Calculated properties

Within RPBE//rev-vdW-DF2, SiF$_2$I$_2$* → SiF$_2$I* + I* on Ru/Si-terminated RuSi(110) with the CsCl structure (remark: an adsorbed state has a lower form, perhaps behind a barrier; it probably has a faster way to split; the reactant is unbound in this method, so this means little) is found to have a reaction barrier measured from the adsorbed reactant of 0.25 eV.